- the aqueous cleavage of the Si-Ge bond of Si(GeH3)(OH)2-GeH3 (a cluster model of SiGe) by water (helped by HF), 3 further explicit waters, etchant at 1 mol/L, direct path with no adduct: ωB97M-V/C-PCM//B3LYP-D4 (remark: this method missed its lab check) Gibbs energy of the reactant complex relative to the separated reactants (25 °C) 22.4 kJ/mol, Gibbs energy of the first transition state relative to the separated reactants (Si-O forms, Si-Ge breaks and H transfer, 25 °C) 90.3 kJ/mol, Gibbs energy of the intermediate relative to the separated reactants (with the bond broken and a new group on the center, 25 °C) 81.5 kJ/mol, Gibbs energy of the product complex relative to the separated reactants (25 °C) -68.0 kJ/mol
- gas-phase abstraction Ru(PhEt)(chd) + OH → Ru(cyclo[CH2CHCHCHCHCH])(PhEt) + H2O, PhEt: ethylbenzene, chd: 1,3-cyclohexadiene: ωB97M-V//ωB97X-D3(BJ) Eckart tunneling factor at the highest transition state (100 °C) 1, Eckart tunneling factor at the highest transition state (200 °C) 1, Eckart tunneling factor at the highest transition state (300 °C) 1, Eckart tunneling factor at the highest transition state (400 °C) 1
- the reaction BHBr* → BH* + Br* on W(110): harmonic transition-state theory on r²SCAN+rVV10//rev-vdW-DF2 (remark: the same calculation in rev-vdW-DF2 missed its lab check on barriers) log10 of the forward rate constant in s⁻¹ (200 °C) 10.8, log10 of the forward rate constant in s⁻¹ (300 °C) 11.1, log10 of the forward rate constant in s⁻¹ (400 °C) 11.3, log10 of the backward rate constant in s⁻¹ (300 °C, per site at unit coverages) 2.4
- aqueous conversion of [Cu(C6H4NO2)(H2O)] (distorted T-shaped, singlet, ligand bound by 1 carboxyl O and 1 ring N) to [Cu(C6H4NO2)(H2O)3] (tetrahedral, singlet, ligand bound by 1 ring N), balanced by liquid water; ligand, in any protonation state: picolinate: PBE0-D3(BJ)/SMD//B3LYP-D4 with no outer waters (remark: not checked against measurements; a structure keeps a stray imaginary mode) standard Gibbs energy change at 25 °C 33.0 kJ/mol